DFT results

r²SCAN run on Cu₂Ga (P6̄2m) finished: formation enthalpy = -0.08 eV atom⁻¹
r²SCAN run on FePTe (P21/c) finished: electron effective mass at 7° from [101̄] = 1.4 m_e, electron effective mass me* along the b direction = 1.9 m_e, electron effective mass at 7° from [101] = 2.3 m_e
r²SCAN run on Y₂RuPd (P4/mmm) finished: single-crystal elastic constant C11 = 197 GPa, single-crystal elastic constant C12 = 50.1 GPa, single-crystal elastic constant C13 = 76.8 GPa, single-crystal elastic constant C33 = 161 GPa, single-crystal elastic constant C44 = 38.5 GPa, single-crystal elastic constant C66 = 39.0 GPa
r2SCAN+rVV10 run on C18H17N3O (P21/m) finished: average Bader volume of C = 9.8 Å^3, average Bader volume of H = 6.4 Å^3, average Bader volume of O = 20.6 Å^3, average Bader volume of N = 14.0 Å^3
r²SCAN run on Hf₄PdC₂ (Cmcm) finished: ħω_p = 3.35 eV, rms electron group velocity at EF = 4.10 ×10⁵ m/s, ρ0λ product = 18.9 ×10⁻¹⁶ Ω m², plasma frequency along the direction where it is lowest = 1.79 eV, Drude plasma energy (maximum over directions) = 4.89 eV, resistivity × MFP along the best axis = 9.46 ×10⁻¹⁶ Ω m²
r²SCAN run on YPb₂ (Cmcm) finished: formation enthalpy = -0.51 eV atom⁻¹ [measured: YPb2 (phase not stated): formation enthalpy -111.7 kJ/mol (direct isoperibol calorimetry)]
r²SCAN run on Sr₅ZnIn₂ (Pbam) finished: shortest Sr–Zn bond length = 3.17 Å, shortest Sr–In bond length = 3.51 Å
r²SCAN run on Hf2Nb2Al3 (P6/mmm) finished: L* (CIELAB colour) = 83, colour parameter a* = -3, CIE b* = 5, chroma in the CIE L*a*b* colour space = 6
r²SCAN run on La3NiAu3 (Imm2) finished: absorption cross section per unit volume of a small sphere in water from 400 to 700 nm = 24 μm²/μm³, absorption cross section per unit volume of a small sphere in water from 700 to 1350 nm = 5.7 μm²/μm³
r²SCAN run on ordered Sr₀.₅Ca₀.₅Ge₂ (Immm) finished: Sr-site Vzz = 1.69 ×10²¹ V/m², ηQ(Sr) = 0.83, abs(CQ) for Sr = 12.5 MHz, highest nuclear quadrupole resonance frequency of strontium = 1.96 MHz, Ca-site Vzz = -1.42 ×10²¹ V/m², ηQ(Ca) = 0.88
r2SCAN+U run on Li2CaMoF8 (I-4) finished: average Bader volume of Li = 3.2 Å^3, average Bader volume of Ca = 10.8 Å^3, average Bader volume of Mo = 10.0 Å^3, average Bader volume of F = 13.2 Å^3
r²SCAN run on Y₂TiPt₃Si₄ (P4̄m2) finished: (ρλ)_max (worst transport axis) = 135 ×10⁻¹⁶ Ω m²